Zr₂CS MAX phase [P6₃/mmc], (112̄0) surface plane, film thickness 5.1 Å by revPBE (remark: doubtful: it includes the strain energy of another functional's geometry) -> surface energy γ 2.07 J m-2
Ta3Ge4Si2 [C2], (001) surface, 13.4 Å film by PBEsol -> surface energy γ 2.29 J m-2
BaBiO₂Br [I4mm], (100) surface plane, film thickness 8.1 Å by PBEsol -> surface energy γ 0.56 J m-2
layered α-LiAlO₂, (112̄0) surface plane, film thickness 8.4 Å by r2SCAN+D4 (remark: doubtful: it includes the strain energy of another functional's geometry) -> surface energy γ 2.48 J m-2
ferroelectric LiNbO3 [R3c], (11-20) surface, 10.4 Å film by PBE -> surface energy γ 0.91 J m-2
CsPbBr₃ [Pnma], (010) surface plane, film thickness 6.7 Å by MACE-MPA-0 (machine-learned potential) -> surface energy γ 0.16 J m-2
In₂NAs [Pmn2₁], (100) surface plane, film thickness 7.8 Å by PET-OMat-S+D3(BJ) (machine-learned potential) -> surface energy γ 0.59 J m-2
SrAgCuSi [R3m], (112̄0) surface plane, film thickness 8.4 Å by PET-MAD-S 1.6 (machine-learned potential) -> surface energy γ 0.93 J m-2
Co₃Pd₂ [I4/mmm], (110) surface plane, film thickness 5.5 Å by PBEsol -> surface energy γ 2.27 J m-2
L12 Fe₃Ge, (111) surface plane, film thickness 6.3 Å by r²SCAN (remark: doubtful: it includes the strain energy of another functional's geometry) -> surface energy γ 1.79 J m-2
MnBi [P63/mmc], (11-20) surface, 8.4 Å film by WC -> surface energy γ 0.98 J m-2
Ge₂Sb₂Te₅ [Cm], (010) surface plane, film thickness 6.0 Å by AM05 (remark: doubtful: it includes the strain energy of another functional's geometry) -> surface energy γ 0.12 J m-2
BaSi2 [P6/mmm], (11-20) surface, 6.2 Å film by PW91 (remark: doubtful: it includes the strain energy of another functional's geometry) -> surface energy γ 0.39 J m-2
LaFeSi [P4/nmm], (100) surface plane, film thickness 8.1 Å by PBE (remark: doubtful: it includes the strain energy of another functional's geometry) -> surface energy γ 1.46 J m-2
InN, (112̄0) surface plane, film thickness 3.5 Å by PBE (remark: doubtful: it includes the strain energy of another functional's geometry) -> surface energy γ 1.12 J m-2
ilmenite-type ZnSnO3 [R-3], (0001) surface, 18.7 Å film by PET-OMAD-S (machine-learned potential) -> surface energy γ 0.46 J m-2
beta-Ga₂O₃ [C2/m], (100) surface plane, film thickness 11.9 Å by vdW-DF2 (remark: doubtful: it includes the strain energy of another functional's geometry) -> surface energy γ 0.48 J m-2
KMgBi [P4/nmm], (100) surface plane, film thickness 7.3 Å by BLYP -> surface energy γ 0.34 J m-2
HgZnSSe [P3m1], (11-20) surface, 6.0 Å film by PBEsol -> surface energy γ 0.22 J m-2
Nb2WMo2 [C2/m], (110) surface, 8.5 Å film by PBE (remark: doubtful: it includes the strain energy of another functional's geometry) -> surface energy γ 2.80 J m-2
Fe2Ni3Al5 [C2/m], (010) surface, 4.0 Å film by PBE (remark: doubtful: it includes the strain energy of another functional's geometry) -> surface energy γ 2.06 J m-2
MgZnO₂ [R3̄m], (112̄0) surface plane, film thickness 7.5 Å by PBE (remark: doubtful: it includes the strain energy of another functional's geometry) -> surface energy γ 1.76 J m-2
InGaZnO4 [R3m], (11-20) surface, 5.0 Å film by r2SCAN+rVV10 -> surface energy γ 1.54 J m-2
half-Heusler LuPtBi [F4̄3m], (110) surface plane, film thickness 6.9 Å by LDA -> surface energy γ 1.32 J m-2
VWCN [R3m], (11-20) surface, 4.6 Å film by PET-MAD-S 1.6 (machine-learned potential) -> surface energy γ 2.71 J m-2
L10 NiMn [P4/mmm], (110) surface, 6.1 Å film by MACE-MPA-0 (machine-learned potential) -> surface energy γ 1.65 J m-2
Sc₂AlN₃ [I4/mmm], (001) surface plane, film thickness 13.0 Å by LDA (remark: doubtful: it includes the strain energy of another functional's geometry) -> surface energy γ 1.26 J m-2
ZnO, (112̄0) surface plane, film thickness 4.9 Å by LDA (remark: doubtful: it includes the strain energy of another functional's geometry) -> surface energy γ 1.19 J m-2
InAl₂SbAs₂ [Imm2], (100) surface plane, film thickness 10.5 Å by r²SCAN -> surface energy γ 0.63 J m-2
Li₃Cd [Fm3̄m], (110) surface plane, film thickness 13.9 Å by r2SCAN+D3(BJ) (remark: doubtful: it includes the strain energy of another functional's geometry) -> surface energy γ 0.77 J m-2
GaAlN₂ [P3m1], (112̄0) surface plane, film thickness 7.9 Å by PBE (remark: doubtful: the cell isn't fully relaxed) -> surface energy γ 1.91 J m-2
NiPt [R-3m], (11-20) surface, 8.1 Å film by MACE-MPA-0 (machine-learned potential) -> surface energy γ 2.04 J m-2